First-principles data

compound; method; remark; result
single tungsten adatom on Ru(0001) whose surface layer is a quarter Ga; GGA-PBEsol; the added element's arrangement is assumed; "nearest-neighbour distance to Ru at the preferred adsorption site 2.33 Å; h_ad at the global-minimum site (zero at the clean surface's outermost atom) 1.44 Å; atoms-in-molecules (AIM) charge at the lowest-energy site 0.47 e; absolute Hirshfeld spin moment of the adatom at its most stable site 0.00 μ_B"
single hydrogen adatom on a bare RuAl(110) surface; rev-vdW-DF2; -; "shortest adatom–Ru bond length at the saddle point of the hop with the lowest activation energy 1.67 Å; height above the topmost atom of the clean surface at the saddle point of the lowest-barrier hop 1.32 Å; Bader charge at the saddle point for the most favorable hop -0.34 e; magnitude of the adatom's Hirshfeld spin moment at the transition state of the lowest-barrier hop 0.00 μ_B"